Calculated properties

- tetragonal K₂HgSnSe₄ (I-42m), (1 0 0) slab, film 12.0 angstroms in thickness: DFT (LDA) (remark: doubtful: it includes the strain energy of another functional's geometry) surface formation energy 0.30 J/m2
- BeZn3Te4 (P-4m2): DFT-HSE06 calculated largest eigenvalue gap in the neighborhood of the Fermi level 2.632 eV, calculated electronic gap between occupied and empty levels 2.632 eV
- trigonal RhTeBr (P3m1): r²SCAN+D3(BJ) (remark: doubtful) hole conductivity effective mass (directional harmonic mean) 1.464 m0
- tetragonal GaSiTe₄ (I-4), S incorporated on the Te sublattice (S_Te), 1/20 substitution: DFT-r2SCAN c-axis length 10.70 Å, doped-site bond distance d_avg, averaged over the 2 nearest neighbours 2.196 Å, ΔV/V (per-atom volumes) -0.787 %
- La3Co2Ge4 (C2/m), (010) surface, 4.2 Å film: DFT-HSE06 (remark: doubtful: it includes the strain energy of another functional's geometry) surface formation energy 1.12 J/m2
- orthorhombic NbSn (Cmcm): DFT-HSE06 calculated bandgap 0.00 eV
- tetragonal CrRh₂ (I4₁/amd), (0 0 1) slab, film 22.6 angstroms in thickness: DFT-r2SCAN (remark: doubtful) vacuum work function 4.75 eV
- monoclinic ordered Ga₀.₅Al₀.₅P₀.₇₅As₀.₂₅ (Pm), neutral interstitial Ga (Gaᵢ), 32-atom host supercell: DFT-PBEsol calculated largest eigenvalue gap in the neighborhood of the Fermi level 0.622 eV, calculated electronic gap between occupied and empty levels 0.000 eV
- 15R-SiC (R3m), Re incorporated on the Si sublattice (Re_Si) (site 4 of 5), 1/35 substitution: r²SCAN+D3(BJ) substitution energy 5.15 eV
- monoclinic Fe₂TiO₅ (C2/c), Mn incorporated on the Fe sublattice (Mn_Fe), 1/8 substitution: DFT-PBEsol substitution energy -1.11 eV
- tetragonal CaRuFeP₂ (I-4m2), Te incorporated on the P sublattice (Te_P), 1/10 substitution: PET-OMat-S (machine-learned potential) substitution energy 1.99 eV
- orthorhombic BaIrP (Cmce), (0 1 0) slab, film 7.7 angstroms in thickness: DFT-r2SCAN vacuum work function 3.89 eV
- LiMgBN2 (I-4m2): DFT-r2SCAN calculated minimum direct band gap 3.899 eV
- Al2CO (I-42d), S substituting for O, 1 in 8: DFT-r2SCAN lattice constant a 4.492 Å, c-axis length 9.222 Å, doped-site bond distance d_avg, averaged over the 4 nearest neighbours 2.217 Å, ΔV/V (per-atom volumes) 4.397 %
- L12 TiCo₃ (Pm-3m): PBEsol+DMFT largest persistent d-electron local moment in the paramagnet 0.370 μ_B, largest unscreened (instantaneous) d-shell local moment 1.615 μ_B
- trigonal InAl₂PAs₂ (P3m1), Sn incorporated on the Al sublattice (Sn_Al) (site 4 of 4), 1/16 substitution: optB88-vdW (remark: doubtful: the moment doesn't fit the electron count, so bands are partly filled on this k-mesh) total magnetic moment per cell 0.556 μ_B, maximum site-projected spin moment 0.086 μ_B